Calculated properties

LAK on r2SCAN geometries run on a-InZnO (In:Zn = 5:1), In atom (bonded to 6 O; to 7 O without the defect; 3.74 Å from the defect) at an O vacancy with one H 2.3 Å away (charge -1; as H on metal; the missing O was bonded to 1 In and 2 Zn; the metals nearest to the vacant site are Zn at 1.5 Å, Zn at 1.6 Å, In at 1.8 Å, In at 3.0 Å and In at 3.7 Å) (remark: such values missed their lab check, which had only other elements; a learned potential made the glass; it may ionize in a larger cell; metals trap two of the electrons, and in HSE06 such forms are almost never as stable as charge +1) finished: ¹¹⁵In NQCC (C_Q) = 230 MHz
PBEsol ΔSCF on r2SCAN+rVV10 geometries run on (101) face of alpha-cristobalite (SiO2) bearing 4.9 OCH3 groups per square nanometer, C atom (in CH3; bonded to 3 H, and to C of the surface) of reacted InMe3 (split into C2H6In (on O) and C2H6 (with CH3 from the slab, with no bond to the surface)), coverage 0.61 per nm² (remark: its lab check passed, but had no case like this; other products may be lower) finished: C 1s binding energy (referenced to the vacuum level of the adsorbate-free surface, calibrated to one measured line) = 289.65 eV
RPBE on r2SCAN+rVV10 geometries run on tetragonal P4mm BaTiO3 (001) grown on a SrO-terminated SrRuO3(001) bottom electrode and capped with an Ir(001) top electrode, in short circuit, 17 cation planes thick, ending in TiO2, cubic perovskite SrRuO3 and fcc Ir strained to fit the film, abrupt single-domain model, polarized away from the top interface (remark: the same calculation in HSE06 missed its lab check; sensitive to spin; a band edge is near the Fermi level in r2SCAN+rVV10, so carriers may spill into the film) finished: conduction-band offset from the electrode Fermi level (P away from the interface) = 0.34 eV, conduction-band offset from the electrode Fermi level (P toward the interface) = 0.04 eV, φ_Bp at the interface where P points from the electrode into the film = 1.56 eV, hole barrier Φ_h at the interface with positive bound polarization charge = 1.86 eV
r2SCAN run on amorphous Ga-Zn oxide (Ga:Zn = 5:1), Ga atom (bonded to 4 O; 3.44 Å from the defect) at interstitial H (charge -1; as a hydroxyl; nearest metals Ga at 2.4 Å, Ga at 2.6 Å, Zn at 2.7 Å, Ga at 3.0 Å and Ga at 3.2 Å) (remark: not checked against measurements; a learned potential made the glass; metals trap two of the electrons; includes a lasting rearrangement of the glass; without the cell's charged background, about 0.2 eV higher per unit of positive charge; with the core hole its sign may differ) finished: initial-state chemical shift of the Ga 1s binding energy from its mean in the defect-free film = -0.09 eV, ΔE_B(Ga 1s, initial state) with respect to the same site in the defect-free cell = -0.14 eV
r2SCAN on HSE06 geometries run on zinc-blende GaP, hafnium replacing gallium (Hf_Ga), charge -1, spin 1, about C3v symmetry, nucleus: Ga with 4 P at 2.34 to 2.37 Å, 3.89 Å from the atom with the most spin, mean of 6 alike (remark: the isotropic part lacks core polarization; in a test radical the isotropic part was over 25% off the all-electron value) finished: Fermi contact term for ⁶⁹Ga = 158 MHz, dipolar hyperfine coupling T(⁶⁹Ga) (A∥ = A_iso + 2T) = 2.28 MHz
HSE06 run on ZrHfO4 (space group #7), tungsten–hydrogen complex (W_Hf–H_i), polar orthorhombic phase, Hf and Zr in alternate (001) planes, charge -1, spin 1, about C1 symmetry, nucleus: Hf with 7 O at 2.04 to 2.28 Å, 3.34 Å from the atom with the most spin (remark: hardly checked against measurements for such a metal; the isotropic part lacks core polarization) finished: ¹⁷⁷Hf principal hyperfine coupling constant (smallest in magnitude) = 3.87 MHz, ¹⁷⁷Hf HFC principal value A_ii (second largest in magnitude) = 4.28 MHz, largest-magnitude principal value of the ¹⁷⁷Hf hyperfine tensor = 4.92 MHz
binary-encounter-Bethe (BEB) theory on G0W0 levels//ωB97X-D3(BJ) run on gaseous SiF2(NEt2), name: (diethylamido)difluorosilicon (remark: this method missed its lab check) finished: peak electron-impact TICS = 18.4 Å²
DD-r2SCAN run on cuprite Cu2O, magnesium replacing copper (Mg_Cu), net spin 1 μB at charge 0 and 0 μB at charge -1, in a metastable form at charge -1 (remark: it has rearranged away from the named sites; such values missed their lab check) finished: reorganisation energy λ for q = 0, starting at the q = -1 equilibrium geometry = 0.07 eV, Huang–Rhys factor in charge state 0, starting from the geometry of charge state -1 = 4.2, effective phonon energy at charge 0, 0/-1 configuration coordinate = 10 meV, reorganisation energy λ for q = -1, starting at the q = 0 equilibrium geometry = 0.06 eV, Huang–Rhys factor in charge state -1, starting from the geometry of charge state 0 = 3.3, effective phonon energy at charge -1, 0/-1 configuration coordinate = 8 meV
r2SCAN on HSE06 geometries run on 4H-SiC, magnesium–phosphorus complex (Mg_Si–P_Si), 4H polytype, charge +1, spin 1, on the quasi-cubic site of Si and the quasi-cubic site of Si, about C1 symmetry (remark: such values missed their lab check; not corrected for spin contamination; D's sign means little) finished: D_SS = 1413 MHz, absolute value of the rhombic ZFS parameter E (spin-spin part) = 468 MHz
rev-vdW-DF2 on r2SCAN+rVV10 geometries run on amorphous SiBCN with 8 at.% H (Si28B24N54C8H10 model), one NO molecule, at one cell's bottleneck, in a ring of 5 Si, 2 B and 7 N atoms, centred 1.27 Å from the nearest atom of the undisturbed glass, closest contact N to H 2.08 Å (remark: not checked against measurements; the glass is a bond-switching model; the search can miss sites where the gas takes an electron or reacts; for the intact gas, which may also react with the glass; a structure isn't fully relaxed; another electronic state may be lower) finished: energy barrier for diffusion along the easiest path through the glass (highest point minus lowest-energy site) = 1.23 eV
r2SCAN on HSE06 geometries run on cubic diamond (C), magnesium–silicon complex (Mg_C–Si_C), charge -1, spin 1/2, about Cs symmetry, nucleus: C with 3 C at 1.45 to 1.53 Å and 1 Mg at 1.83 Å, 2.3 Å from the atom with the most spin finished: spin density integrated over the atom's Voronoi cell = 0.278 electrons
ωB97X-D3(BJ) run on gas-phase addition Mo((CH3)3CN)2Cl2 + BH3 → MoH(BH2NC(CH3)3)((CH3)3CN)Cl2 (remark: a species has a lower, rearranged form) finished: Hirshfeld (stockholder) charge of molybdenum in the product = 0.68 e, Hirshfeld (stockholder) charge of boron in the product = 0.12 e
PW6B95-D3(BJ)//ωB97X-D3(BJ) run on gas-phase oxidative addition of SiH2Cl2 to Mo(CH2CHCHCH2)2 to form MoH(CH2CHCHCH2)2(SiHCl2) (remark: the same calculation in ωB97M-V missed its lab check on transition metals' reaction enthalpies; the bond is only partly broken in the product) finished: molar reaction enthalpy Δ_rH at T = 298 K = -193.5 kJ/mol
r2SCAN on HSE06 geometries run on wurtzite GaN (space group P63mc), F on N's site next to Mg on Ga's site, charge 0, spin 1/2, about C1 symmetry, nucleus: Mg with 1 F at 1.99 Å and 3 N at 2.01 to 2.02 Å, part of the defect, 3.32 Å from the atom with the most spin (remark: this charge is never the stable one; the isotropic part lacks core polarization) finished: ²⁵Mg isotropic hyperfine coupling constant = -1.17 MHz, anisotropic ²⁵Mg hyperfine coupling constant b (A∥ = a + 2b) = -0.49 MHz
harmonic transition-state theory on r2SCAN+rVV10//rev-vdW-DF2 run on reaction of adsorbed cyclo[C(CH2CH2)CHCHCHCH] with adsorbed O to adsorbed cyclo[C(CH2CH)CHCHCHCH] and OH on Ir(100) (remark: the same calculation in rev-vdW-DF2 missed its lab check on barriers) finished: log10 of the reverse rate constant in s⁻¹ at 300 °C, per site at unit coverages = 3.1
RPBE//r2SCAN+rVV10 run on hydroxylated Al2O3(0001) of the α phase, with 15.3 bridging OH groups per nm², reaction O-H* + Al(OMe)3 → O-Al(OMe)2* + MeOH (first ligand exchange), 1.37 nm² cell (remark: r2SCAN+rVV10 missed its lab check on barriers; the path ends above the lowest product, and the step's own rise may be far lower) finished: overall energy barrier including desorption (largest rise from any state to a subsequent one) = 0.63 eV
r2SCAN+rVV10 run on wurtzite ZnO containing 8.33 at.% beryllium relative to total cations, (0001) film at +3% biaxial strain, one quasi-random Zn44Be4O48 cell, uniform polarization reversal through the layered hexagonal structure (remark: this method missed its lab check; real films switch at far lower fields) finished: intrinsic E_c from the steepest slope of the path (forward) = 17.9 MV/cm, intrinsic E_c from the steepest slope of the path (backward) = 17.8 MV/cm
r2SCAN-D4//ωB97X-D3(BJ) run on the gas-phase dissociative ionization e⁻ + LaCp2H → LaCp2⁺ + H + 2 e⁻ (remark: not checked against measurements) finished: 0 K thermochemical threshold energy = 7.48 eV
r2SCAN on r2SCAN+rVV10 geometries run on hydroxylated (-111) surface of monoclinic HfO2 (2.3 terminal OH/nm², 2.3 bridging OH/nm², 2.3 H2O/nm²), surface O atom (bonded to 3 Hf, and to Si of the adsorbate; 1.4 Å below the adsorbate-free surface's top heavy atom) beside reacted SiCl4 (split into Cl3Si (on Hf and O) and Cl (with no bond to the surface)), coverage 0.76 per nm² (remark: other products may be lower) finished: ground-state partial charge on O from Bader analysis = -1.49 e, QTAIM charge of O in the presence of the core hole, including the hole's charge = -0.90 e
HSE06 run on a-GaZnO (Ga:Zn = 1:1), interstitial H (charge 0; as H on metal; nearest metals Zn at 1.8 Å, Zn at 1.9 Å, Zn at 2.2 Å, Zn at 2.6 Å and Zn at 2.8 Å) (remark: not checked against measurements; a learned potential made the glass; the structure isn't a minimum in HSE06) finished: energy of this form relative to the mean of the charge states either side, positive when it is never stable, counting only the hydride at -1 = 2.27 eV
HSE06 run on Ge-I, aluminum–nitrogen complex (Al_Ge–N_Ge), at the measured lattice, charge -1, spin 1/2, about Cs symmetry, nucleus: Ge with 4 Ge at 2.45 Å, 6.22 Å from the atom with the most spin (remark: this charge is never the stable one; the isotropic part lacks core polarization) finished: isotropic ⁷³Ge hyperfine constant = -10.3 MHz, anisotropic ⁷³Ge hyperfine coupling constant b (A∥ = a + 2b) = -0.93 MHz
HSE06 + a hydrogenic model with r2SCAN's band mass run on GaAlSb2 (space group P-4m2), Zn on Al's site, an ordered alloy (remark: spin-orbit coupling matters here, and is left out; not checked against measurements) finished: (0/-) CTL above the VBM = 0.02 eV, (0/-) CTL below the CBM = 1.07 eV
harmonic transition-state theory on optB88-vdW//rev-vdW-DF2 run on SiH3Br* dissociation into SiH2Br* + H* on ScSi(010) (Sc/Si termination, c < a < b setting) (remark: the same calculation in rev-vdW-DF2 missed its lab check on barriers; a bond is so stretched that an adsorbate may be little more than its pieces; it probably has a faster way to split; no saddle was found on the path) finished: log10 of the reverse rate constant in s⁻¹ at 300 °C, per site at unit coverages = 6.7
r2SCAN+rVV10 run on shorted FeCAP made of (001)-oriented Pca21 Hf0.5Zr0.5O2 and (100)-oriented, oxygen-terminated RuO2 electrodes, 8 cation planes thick, ordered alloy, rutile RuO2 strained to fit the film, abrupt single-domain model, polarization counted from cubic fluorite, with 1/2 O removed and 1/2 F added for each outermost cation at its top interface, polarized away from the top interface (remark: not checked against measurements; sensitive to spin) finished: out-of-plane internal field E_int in the film (positive if parallel to the polarization) = -6.6 MV/cm
HISS run on S on Si's site near the interface of SiO2 on Si0.75Ge0.25(001) strained to Si, 3.9 Å into the Si0.75Ge0.25 from interface 1 (remark: one site in one model; the same calculation in HSE06 missed its lab check) finished: (+2/+1) charge transition level above the VBM of Si0.75Ge0.25 = 0.07 eV, (+1/0) charge transition level above the VBM of Si0.75Ge0.25 = 0.80 eV
r2SCAN run on Ir_i in a-Si:H ([H] = 10 at.%), mean over cells' lowest sites (remark: not checked against measurements; a learned potential made the glass; an electronic state is unsure) finished: (+/0) CTL above the VBM = 0.33 eV, (0/-) CTL above the VBM = 0.68 eV
HSE06 on r2SCAN geometries run on amorphous In-Ga oxide (In:Ga = 2:1), In atom (neighbours O at 2.09, 2.10, 2.12, 2.17 and 2.25 Å; nearest metal Ga at 3.03 Å; 2.55 Å from the defect) at an O vacancy (charge +2; the missing O was bonded to 3 In; nearest metals In at 2.3 Å, In at 2.6 Å, Ga at 2.9 Å, In at 3.3 Å and Ga at 3.4 Å) (remark: such values missed their lab check, which had only other elements; a learned potential made the glass) finished: ¹¹⁵In NQCC (C_Q) = 229 MHz, EFG asymmetry parameter η = 0.56
PBEsol on rescaled r2SCAN geometries run on Ta2N (space group #162), carbon interstitial defect (C_i), another low site, C takes a site of N and pushes that atom out, C next to 6 Ta, host N displaced off the lattice sites, 0.04 Å from the nearest ideal N site (remark: not checked against measurements; the lowest interstitial has a host atom off its site, which may take a high barrier to reach) finished: energy relative to r2SCAN's most stable site (C next to 6 Ta, host N displaced off the lattice sites), without zero-point energy = 0.07 eV
harmonic transition-state theory on RPBE//rev-vdW-DF2 run on splitting of Si3H8* into SiH3SiH2* and SiH3* on the silicon-terminated (110) face of Mo3Si already carrying 14.8 adsorbed fluorine atoms per square nanometer, 1.35 nm² cell (remark: the layer has a lower arrangement that the search missed; the surface itself rearranges; counts from the reactant's rearranged layer; the top may be too high, as its layer is in a higher form than the reactant's; may include a further rebuilding of the surface; the barrier may be too low, as DFT didn't follow the whole path; an earlier saddle may be higher) finished: common logarithm of the reaction probability per surface collision from the gas phase at 300 °C, layer blocking not included = -47.9
r2SCAN+rVV10//rev-vdW-DF2 run on CH3CH2I* → C2H5* + I* on Mo(110) precovered with 2.7 CH2CHCH2/nm², 1.12 nm² cell (remark: the same calculation in rev-vdW-DF2 missed its lab check on clean surfaces' barriers) finished: intrinsic activation energy of the surface step, from the adsorbed reactant = 0.16 eV, E_a of the reverse step, with the products adsorbed apart as the reference = 2.41 eV, change in transition-state energy from the clean surface, with both energies relative to the gas = 0.27 eV
r2SCAN run on O interstitial in amorphous In-Zn-O (In:Zn = 1:1), charge -2, as an oxide ion, with O bonded to In at 2.08 Å, In at 2.10 Å, In at 2.11 Å (remark: a learned potential made the glass) finished: wavenumber of the highest harmonic normal mode of the defect in a frozen host = 581 cm⁻¹, net Bader charge of that oxygen atom = -1.29 e
HSE06 on r2SCAN geometries run on a-In–Ga–Zn–O with cation ratio In:Ga:Zn = 2:1:1, In atom (bonded to 6 O; 3.28 Å from the defect) at an O vacancy holding one H (charge -1; as H on metal; the missing O was bonded to 1 In, 1 Ga and 1 Zn; nearest metals Ga at 1.5 Å, In at 1.9 Å, Zn at 2.4 Å, Ga at 3.4 Å and Ga at 3.6 Å) (remark: such values missed their lab check, which had only other elements; a learned potential made the glass; it may ionize in a larger cell; metals trap two of the electrons, and in HSE06 such forms are almost never as stable as charge +1) finished: ¹¹⁵In NQCC (C_Q) = 226 MHz